According to LAK on r2SCAN geometries, a Ga atom (bonded to 5 O; 3.72 Å from the defect) at an O vacancy holding one H (charge +1; as H on metal; the missing O was bonded to 2 Ga and 1 Zn; nearest metals Ga at 1.8 Å, Zn at 2.0 Å, Ga at 2.8 Å, In at 2.9 Å and In at 3.4 Å) in amorphous InGaZnO<sub>4</sub> (remark: such values missed their lab check; a learned potential made the glass; includes a lasting rearrangement of the glass) has a NQCC C_Q for Ga-71 of -13.2 MHz.
According to scalar-relativistic ωB97M-V, an isolated pair of neutral F and Ge atoms (lowest electronic state found, relative to the separate atoms) (remark: not checked against measurements) has an energy relative to the separated atoms at R = 0.45 Å of 784.3 eV, an energy relative to the separated atoms at R = 0.5 Å of 573.2 eV, an energy relative to the separated atoms at R = 0.6 Å of 325.5 eV, an energy relative to the separated atoms at R = 0.7 Å of 196.0 eV, an energy relative to the separated atoms at R = 0.8 Å of 117.9 eV and an energy relative to the separated atoms at R = 0.9 Å of 67.42 eV.
At the r2SCAN-D4/SMD//B3LYP-D4 level, H<sub>2</sub>SO<sub>4</sub>-assisted hydrolysis of the Si–O bond in the SiO<sub>2</sub> cluster model Si(OH)<sub>3</sub>-OSi(OH)<sub>3</sub> in aqueous solution (3 further explicit waters, etchant at 1 mol/L, its parts already together, associative path) (remark: this method missed its lab check) shows a free energy of activation ΔG<sub>act</sub> (25 °C, max. rise from reactants or any prior minimum) of 71.6 kJ mol⁻¹ and a log10 of the reaction rate per bond in 1/s from the Eyring equation at 25 °C with the preassociated etchant complex at 1 M of 0.3.
According to hybrid DFT (HSE06), bismuth substituting for silicon (BiSi) in low quartz (SiO<sub>2</sub>) (net spin 0 μB at charge +1 and 1 μB at charge 0) (remark: such values missed their lab check) has a lattice relaxation energy in charge state +1, starting from the relaxed structure of charge state 0 of 1.35 eV, a Huang–Rhys factor in charge state +1, starting from the geometry of charge state 0 of 57, an effective mode energy in charge state +1, one-dimensional +1/0 configuration coordinate of 19 meV, a lattice relaxation energy in charge state 0, starting from the relaxed structure of charge state +1 of 1.24 eV, a Huang–Rhys factor in charge state 0, starting from the geometry of charge state +1 of 46 and an effective mode energy in charge state 0, one-dimensional +1/0 configuration coordinate of 21 meV.